Computed values

Crystal, Space group, Case, Theory, "c-axis phonon thermal conductivity κph at room temperature (Boltzmann transport equation, r²SCAN meta-GGA) [W/m·K]"
Rb5SnP3 (rubidium tin phosphide), Pnma, temperature: 300, r2SCAN, 0.38
CuZn2Au3Si2Te8, P-4, temperature: 300, r2SCAN, 0.32
Pt2SeS, P-4m2, temperature: 300, r2SCAN, 43.71
HgAsP, C2221, temperature: 300, r2SCAN+rVV10, 1.49